Calculated properties

[ωB97X-D3(BJ)] gaseous PO(OH), name: hydroxooxophosphorus: shortest center-to-ligand P-O distance = 1.466 Å, largest P–O separation between centre and ligand = 1.609 Å, θ(O–P–O) = 110 degrees